DFT results

Crystal	System	Theory	Remark	Isotropic hyperfine coupling to arsenic-75 [MHz]	Axial component T of the As-75 hyperfine tensor (A∥ = a$_{iso}$ + 2T) [MHz]
zincblende gallium(III) arsenide	vacancy on the Ga sublattice neighboring N incorporated on the As sublattice, charge -1, spin 1, about Cs symmetry, nucleus: As with 3 Ga at 2.44 to 2.46 Å, with the most spin, mean of 2 alike	DD-PBE0 on HSE06 geometries	the isotropic part lacks core polarization	156	60.8